gas-phase dissociative ionization e⁻ + InMe(NEtMe) → In(NEtMe)⁺ + CH3 + 2 e⁻; r2SCAN-D4//ωB97X-D3(BJ) (remark: not checked against measurements); E_th (thermochemical, 0 K) 7.46 eV
electron-impact ion-pair formation from gas-phase ZrF4(PH3) giving ZrF3(PH3)⁺ and F⁻; B2GP-PLYP-D3(BJ)//ωB97X-D3(BJ) (remark: not checked against measurements); E_th (thermochemical, 0 K) 9.52 eV
gas-phase dissociative ionization e⁻ + Zr(OMe)4(NH3) → Zr(OMe)4 + NH3⁺ + 2 e⁻; B2GP-PLYP-D3(BJ)//ωB97X-D3(BJ) (remark: not checked against measurements); E_th (thermochemical, 0 K) 10.59 eV
loss of neutral C2H4 on electron ionization of gas-phase Cu(C2H4) to leave Cu⁺ and 2 free electrons; r2SCAN-D4//ωB97X-D3(BJ) (remark: not checked against measurements); E_th (thermochemical, 0 K) 8.73 eV
gas-phase dissociative ionization e⁻ + Si(vinyl)F2 → SiF2⁺ + C2H3 + 2 e⁻; PBE0-D3(BJ)//ωB97X-D3(BJ) (remark: not checked against measurements); E_th (thermochemical, 0 K) 12.84 eV
the gas-phase dissociative ionization e⁻ + CuCp(PH3) → Cu(PH3) + Cp⁺ + 2 e⁻; ωB97M-V//ωB97X-D3(BJ) (remark: not checked against measurements); E_th (thermochemical, 0 K) 11.93 eV
I⁻ formation from gas-phase PdI by electron attachment with loss of atomic Pd; CCSD(T)//ωB97X-D3(BJ) (remark: not checked against measurements; includes a large, rough spin-orbit shift); E_th (thermochemical, 0 K) -0.90 eV
gas-phase dissociative electron attachment e⁻ + tBuCl → CH3CCl(CH2)CH3⁻ (as loosely held pieces) + H, parent molecule: tert-butyl chloride; PBE0-D3(BJ)//ωB97X-D3(BJ) (remark: not checked against measurements); E_th (thermochemical, 0 K) 1.25 eV
electron-attachment-induced fragmentation of vapor-phase InBrI into InI⁻ and neutral Br; PBE0-D3(BJ)//ωB97X-D3(BJ) (remark: not checked against measurements); E_th (thermochemical, 0 K) 0.92 eV
gas-phase dissociative ionization e⁻ + SiF3(OiPr) → SiF2(OiPr) + F⁺ + 2 e⁻; CCSD(T)//ωB97X-D3(BJ) (remark: not checked against measurements); E_th (thermochemical, 0 K) 24.43 eV
the gas-phase dissociative electron attachment e⁻ + Pt(PMe3) → Pt⁻ + PMe3; PBE0-D3(BJ)//ωB97X-D3(BJ) (remark: not checked against measurements; includes a large, rough spin-orbit shift); E_th (thermochemical, 0 K) 1.30 eV
Cl⁺ fragment ion production via e⁻ + CCl2Br2 → CClBr2 + Cl⁺ + 2e⁻ in the gas phase; r2SCAN-D4//ωB97X-D3(BJ); E_th (thermochemical, 0 K) 15.74 eV
gas-phase electron-impact dissociative ionization e + SbHF → SbH⁺ + F + 2e; PBE0-D3(BJ)//ωB97X-D3(BJ) (remark: not checked against measurements); E_th (thermochemical, 0 K) 12.81 eV
gas-phase electron-impact dissociative ionization e + Nb(O)H3 → NbH3⁺ + O + 2e; PBE0-D3(BJ)//ωB97X-D3(BJ) (remark: not checked against measurements); E_th (thermochemical, 0 K) 15.77 eV
H⁺ fragment ion production via e⁻ + RuH2F → RuHF + H⁺ + 2e⁻ in the gas phase; r2SCAN-D4//ωB97X-D3(BJ) (remark: not checked against measurements; a species has a lower, rearranged form; a ground state's spin is unsure); E_th (thermochemical, 0 K) 16.07 eV
gas-phase dissociative electron attachment e⁻ + AsCl2(NHMe) → AsCl(NHMe) + Cl⁻; r2SCAN-D4//ωB97X-D3(BJ) (remark: not checked against measurements); E_th (thermochemical, 0 K) -0.24 eV